crystal & case & method & remark & isotropic ⁶³Cu HFCC [MHz] \\
\hline
ZnO (zinc oxide) & Cu_Zn–Sn_Zn pair, charge +2, spin 1/2, about C1 symmetry, nucleus: Cu with 4 O at 1.89 to 2.30 Å, part of the defect and with the most spin & DD-PBE0 on HSE06 geometries & transition-metal guests' couplings missed their lab check; much of the isotropic part may be the PAW potential's error; the orbital term is left out, and may be large & -245 \\